With DFT (r2SCAN), we obtain for RhNi8Y3 in R-3m, No. 166 (remark: metallic, and in good metals electrons carry most of the heat) a B/G of 2.54, a vl of 5.29 km s⁻¹, a transverse acoustic velocity of 2.68 km s⁻¹, a mean sound velocity vm of 3.01 km s⁻¹, a θD of 368 K and a minimum lattice thermal conductivity of 1.0 W/(m K).
Calculations on WNbB3 in Cmcm, No. 63 with DFT (r2SCAN) yield a ρλ along the worst axis of 17.8 ×10⁻¹⁶ Ω m².
With DFT (r2SCAN), we obtain for Al7ZnAg4 in P-3m1, No. 164 a closest Zn–Al contact distance of 2.69 Å and a closest Ag–Al contact distance of 2.76 Å.
Calculations on Ni3La2Si6 in Cmmm, No. 65 with DFT (r2SCAN) yield a N_5d(EF) of La in states/(eV·La atom) of 0.37, a N_4f(EF) of La in states/(eV·La atom) of 0.061, a N_3d(EF) of Ni in states/(eV·Ni atom) of 0.29 and a N_3p(EF) of Si in states/(eV·Si atom) of 0.15.
With DFT (r2SCAN), we obtain for In10NiLa2 in I4/mmm, No. 139 a reflection dip wavelength λ_dip of 530 nm and a R at the reflectance dip of 59 %.
Calculations on In3Pt4La2 in Cmce, No. 64 with DFT (r2SCAN) yield a number of 5s electrons per indium atom in filled states of 1.1, a centroid of the occupied In 5s PDOS (EF = 0) of -6.28 eV, a number of 5p electrons per indium atom in filled states of 2.1 and a centroid of the occupied In 5p PDOS (EF = 0) of -3.34 eV.
Calculations on RbNaCdSe2 in P3m1 with r²SCAN+rVV10 yield an average volume per atom of 29 Å3/atom.
Calculations on Sn2MnTe4 in C2/m, No. 12 with r²SCAN+rVV10 yield a closest Mn–Te contact distance of 2.80 Å and a closest Sn–Te contact distance of 2.95 Å.
Calculations on VMnP2O7 in C2, No. 5 with r²SCAN+U yield a closest P–O contact distance of 1.51 Å, a closest V–O contact distance of 2.12 Å and a closest Mn–O contact distance of 2.15 Å.
With r²SCAN+rVV10, we obtain for RbK2InCl4 in P2/m a convex hull distance ΔE_hull of 53 meV/atom, a cohesion energy of 3.26 eV atom⁻¹ and a density ρ of 2.74 g/cc.
With hybrid DFT (HSE06), we obtain for ordered Rb0.5K0.5AuF4 in I-4, No. 82 a calculated VBM–CBM gap of 4.6 eV.
With DFT (r2SCAN), we obtain for Al2SrGe2 in I4/mmm, No. 139 a ρλ along the worst axis of 55.2 ×10⁻¹⁶ Ω m².
With r²SCAN+rVV10, we obtain for Bi2DyTl3Se6 in C2/m, No. 12 an average volume per atom of 29 Å3/atom.
Calculations on CaWN3 in C2/m with DFT (r2SCAN) yield an average electron effective mass of 1.20 m0.
With DFT (r2SCAN), we obtain for Rb2Ga2O7H6 in Aea2, No. 41 a closest O–H contact distance of 0.97 Å, a closest Ga–O contact distance of 1.80 Å and a closest Rb–O contact distance of 2.85 Å.
With DFT (r2SCAN), we obtain for the 189Os Mössbauer spectrum of Os4Ba11O24 in I4_1/a, No. 88 an average Mössbauer isomer shift with respect to the iridium-189 source of -1.46 mm/s.
With hybrid DFT (HSE06), we obtain for RhLiNaCl6 in P-31c, No. 163 a max abs(m) in Rh atomic spheres of 0.65 Bohr magnetons.
With DFT (r2SCAN), we obtain for AuTaHf in P4/nmm, No. 129 an average volume per atom of 19 Å3/atom.
Calculations on VNa3OS3 in Pnma, No. 62 with DFT (r2SCAN) yield an electron effective mass along b of 2.8 m0 and an electron mass parallel to the a-axis of 4.5 m0.
With DFT (r2SCAN), we obtain for Mg2AgZn in P4/mmm an absorptive part of the interband relative permittivity at 3 eV of 4.3 and an absorptive part of the interband relative permittivity at 5 eV of 1.7.
Calculations on NpAl2Sr3O9 in P-3m1, No. 164 with DFT (r2SCAN) yield a valence-band separation Ev1 − Ev2 within the VBM spin channel of 0.06 eV.
With r²SCAN+rVV10, we obtain for Rb3Pb2PuS6 in C2/m a Bader volume averaged over Rb sites of 28.0 Å³, a Bader volume averaged over Pb sites of 25.1 Å³, a Bader volume averaged over Pu sites of 18.3 Å³ and a Bader volume averaged over S sites of 32.1 Å³.
Calculations on Y3Pt2Ga4 in C2/m with DFT (r2SCAN) yield a B0 of 99 GPa.
Calculations on Sr6Nb7O21 in R-3 with DFT (r2SCAN) yield a shear modulus of 100 GPa, an E-modulus of 256 GPa, a Poisson's ratio ν of 0.28, a density ρ of 5.54 g/cc, an inverse volume compressibility of 194 GPa and an elastic anisotropy index Aᵁ of 0.49.
Calculations on Ir2Y in P6_3/mmc, No. 194 with DFT (r2SCAN) yield a zz component of the Y electric-field-gradient tensor in its principal axis system of -0.03 ×10²¹ V/m².
With r²SCAN+U+rVV10 shifted to the HSE06 gap, we obtain for Ti2IBrCl2 in Pmn21 a long-wavelength limit of the optical refractive index n∞ of 1.96, a high-frequency dielectric constant of 3.85, a real part of the complex refractive index at 589 nm of 2.04, an optical anisotropy Δn in the long-wavelength limit of 0.100, an optical birefringence at 589 nm of 0.164 and an optical absorption edge at 1 μm⁻¹ (direct transitions only) of 2.71 eV.
With r²SCAN+U, we obtain for WCsH2F8 in P-1, No. 2 a Bader volume averaged over Cs sites of 36.2 Å³, a Bader volume averaged over W sites of 9.4 Å³, a Bader volume averaged over H sites of 1.1 Å³ and a Bader volume averaged over F sites of 16.8 Å³.
Calculations on Ba2RhPtBi4 in Amm2 with r²SCAN+rVV10 yield a ΔHf of -0.7 eV atom⁻¹.
With DFT (r2SCAN), we obtain for ZnSrB2O5 in C2, No. 5 a DOS effective mass md* of the conduction band of 0.51 m0, an effective density of states in the conduction band at 300 K of 9.2e+18 per cm³, an energy distance from the lowest conduction band to the next of 1.90 eV, a hole eff. mass of 3.4 m0, a m*_DOS,h of 7.0 m0 and an effective density of states at the valence band edge at 300 K of 4.7e+20 per cm³.
Calculations on RhCa2As2 in C2/m, No. 12 with DFT (r2SCAN) yield an average interband contribution to Im(ε) in the 800–2500 nm range of 21.
With r²SCAN+U, we obtain for VNbO4 in P2/c, No. 13 an electron effective mass along b of 2.0 m0, an effective mass of electrons at an angle of 3° to [101] of 5.5 m0 and an effective mass of electrons at an angle of 2° to [10−1] of 12 m0.
Calculations on Ba2AgPuO6 in I4/m with r²SCAN+U yield a number of 4d electrons per silver atom in filled states of 9.7, an occupied Ag 4d band centre relative to the VBM of -2.14 eV, a number of 5p electrons per barium atom in filled states of 5.9, an occupied Ba 5p band centre relative to the VBM of -11.66 eV, a number of 6d electrons per plutonium atom in filled states of 1.7 and an occupied Pu 6d band centre relative to the VBM of -4.05 eV.